Computed values

GaN1−xSbx (x = 0.067) in F-43m, chemically disordered alloy
functional: r2SCAN
volume: 12.2 Å³ per atom